{"compound": "CaGeF₆", "space_group": "R3̄", "method": "DFT-r2SCAN", "remark": "doubtful: two programs disagree under PBEsol", "lowest zone-center optical phonon frequency (negative if imaginary) [1/cm]": 96.64}
{"compound": "Zn₃Pb₂S₂Se₃", "space_group": "R3m", "method": "PET-OMAD-S (machine-learned potential)", "lowest zone-center optical phonon frequency (negative if imaginary) [1/cm]": -39.02}
{"compound": "In4AlN2Sb3", "space_group": "R3m", "system": "on the lattice of In4AlN2As3", "method": "SevenNet-l3i5 (machine-learned potential)", "lowest zone-center optical phonon frequency (negative if imaginary) [1/cm]": -27.20}
{"compound": "Li2ZnI4", "space_group": "Cmmm", "method": "r²SCAN+D3(BJ)", "lowest zone-center optical phonon frequency (negative if imaginary) [1/cm]": 36.96, "mean high-frequency relative permittivity": 4.435, "isotropically averaged refractive index n(λ → ∞)": 2.106}
{"compound": "Nb₂HfO₇", "space_group": "Pa3̄", "system": "4 GPa", "method": "DFT-PBEsol", "lowest zone-center optical phonon frequency (negative if imaginary) [1/cm]": -26.47, "mean high-frequency relative permittivity": 3.732, "isotropically averaged refractive index n(λ → ∞)": 1.932, "birefringence n_∥ − n_⊥ relative to the optic axis": 0.000}
{"compound": "Sn3Ge8Si", "space_group": "P3m1", "method": "optB88-vdW", "lowest zone-center optical phonon frequency (negative if imaginary) [1/cm]": 30.75}
{"compound": "Y₂SSe₂", "space_group": "C2/m", "method": "DFT-PBEsol", "lowest zone-center optical phonon frequency (negative if imaginary) [1/cm]": 75.93, "mean high-frequency relative permittivity": 7.307, "directionally averaged lattice thermal conductivity κ_L at 300 K [W m-1 K-1]": 3.765, "κ_l,avg (300 K, no isotope scattering) [W m-1 K-1]": 3.806, "isotropically averaged refractive index n(λ → ∞)": 2.703}
{"compound": "Ta₄GeSn₃", "space_group": "P4̄3m", "method": "DFT-HSE06", "lowest zone-center optical phonon frequency (negative if imaginary) [1/cm]": -48.67}
{"compound": "Al₃CuLa₂CaGe₂", "space_group": "Amm2", "method": "PET-OMat-S (machine-learned potential)", "lowest zone-center optical phonon frequency (negative if imaginary) [1/cm]": 90.19}
{"compound": "Al₄CO₄ (aluminum tetraoxycarbide)", "space_group": "Cmc2₁", "system": "+1% [010] uniaxial strain", "method": "DFT-PBEsol", "lowest zone-center optical phonon frequency (negative if imaginary) [1/cm]": 149.2, "mean high-frequency relative permittivity": 3.353, "isotropically averaged refractive index n(λ → ∞)": 1.831, "experiment": "unstrained Al4CO4 (orthorhombic): refractive index = 1.985 (at 589 nm, least principal value)"}
{"compound": "CaCsH₂F", "space_group": "P4/mmm", "method": "PET-MAD-S 1.6+D3(BJ) (machine-learned potential)", "lowest zone-center optical phonon frequency (negative if imaginary) [1/cm]": 99.13}
{"compound": "CdPb3S3Se", "space_group": "R3m", "system": "on the lattice of MgPb3S3Se", "method": "DFT-r2SCAN", "lowest zone-center optical phonon frequency (negative if imaginary) [1/cm]": 39.92}
{"compound": "Al5AsSb4", "space_group": "R3m", "method": "DFT-HSE06", "lowest zone-center optical phonon frequency (negative if imaginary) [1/cm]": 41.18}
{"compound": "CrYF₆", "space_group": "R3̄", "system": "-4.5% biaxial strain parallel to (0001)", "method": "DFT-PBEsol", "lowest zone-center optical phonon frequency (negative if imaginary) [1/cm]": 77.84}
{"compound": "Au₂KPSe₄", "space_group": "I222", "method": "BEEF-vdW", "lowest zone-center optical phonon frequency (negative if imaginary) [1/cm]": 18.65}
{"compound": "alpha′-gallium sesquisulfide", "space_group": "Cc", "system": "-1% [010] uniaxial strain", "method": "DFT-HSE06", "lowest zone-center optical phonon frequency (negative if imaginary) [1/cm]": 72.80}